We ran r²SCAN+rVV10 on BiSbTe2Se2 (space group Cm) and found that its net moment is 0.0 μB per atom.
We ran DD-r²SCANH on MgBeS2 (space group Pna21) and found that its calculated band gap is 6.0 eV.
When CdGeAsP (space group I212121) is calculated with r2SCAN, the lattice thermal conductivity in its best direction at 300 K by the Boltzmann equation in r2SCAN is 8.66 W/(m K).
When RbBa3O2 (space group P21/m) is calculated with r²SCAN, from the optical spectrum, the plasma energy of the free electrons is 1.55 eV.
When Zn2Sn2As3P (space group C2) is calculated with strained cells' stresses (r²SCAN+rVV10), the longitudinal modulus, as AMSET was given it is 118 GPa.
When YWN3 (space group C2/c) is calculated with r2SCAN, the shear modulus is 47 GPa and the Young's modulus is 117 GPa.
When ZrMo2O8 (space group C2/m) is calculated with rev-vdW-DF2, the energy of formation is -2.5 eV per atom.
We ran r2SCAN on Ba2MoO5 (space group P212121) and found that its electronic permittivity by r2SCAN is 4.31.
When Sc2(CN2)3 (space group R-3c) is calculated with r2SCAN, the electronic permittivity by r2SCAN is 4.36.
When Ag2Zn2GeSiTe6 (space group P1) is calculated with TASK, the calculated band gap is 1.3 eV.
When HfRhBi(110) (space group F-43m) is calculated with r²SCAN+rVV10, the surface energy is 1.7 J/m².
When Mg2Al7O (space group R-3m) is calculated with r2SCAN, the net moment is 0.0 μB per atom.